DFT results

r2SCAN meta-GGA predicts that Y9ZnGa2 (Cmmm, #65) has a formation energy of -0.28 eV per atom.
r2SCAN+D3(BJ) predicts that ordered In0.6Al0.4Sb (I-4m2, #119) has a volume per atom of 32.3 Å^3/atom.
HSE06 hybrid DFT predicts that I at the Te position (next to 2 Hg and 2 Mg) in Mg2Cd2HgTe5 (Cm, #8) (substitution level 1/15) has an energy of substitution of 0.82 eV.
MS0 predicts that ScTiO (110) (P4/nmm, #129) (8.9 Å slab) (remark: doubtful: it includes the strain energy of another functional's geometry) has a surface energy σ of 1.44 J m⁻².
r2SCAN+SOC predicts that Y2PTe (11-20) (R-3m, #166) (4.1 Å slab) has a work function Φ of 2.95 eV.
DFT (PBEsol) predicts that Ta2WMo5 (Fmmm) has a volume per atom of 15.9 Å^3/atom.
r2SCAN+rVV10 predicts that As at the O position (site 2 of 4) in Ti3SnO8 (P2, #3) (substitution level 1/16) has an energy of substitution of 7.95 eV.
r2SCAN meta-GGA predicts that Bi at the Tc position in SrTcO3 (C2/m, #12) (substitution level 1/6) (remark: doubtful: two programs disagree under PBEsol) has a net μ_spin per cell of 0.000 μB and a maximum local spin moment of 0.224 μB.
r2SCAN+rVV10 predicts that a neutral B monovacancy in BSiPN4 (R3, #146) (simulation box of 56 atoms) has a net μ_spin per cell of 3 μB and a maximum local spin moment of 0.473 μB.
HSE06 hybrid DFT gives ZnGa2Po2Te2 (C2, #5) (remark: doubtful: it includes the strain energy of another functional's geometry) a mixing enthalpy with respect to Fmm2 ZnGa2Po4 and Fmm2 ZnGa2Te4 of 0.019 meV/atom.
rVV10 predicts that a sheet of Zr2TiTe6 (C2/m) (1 layer) has a work function Φ of 5.00 eV.
PBEsol+SOC gives a neutral Te antisite on the Ca site in CaY2Te3 (P-3m1, #164) (simulation box of 24 atoms) a D(E) averaged from about 0.4 eV below to about 0.4 eV above EF of 0.425 states/eV per atom.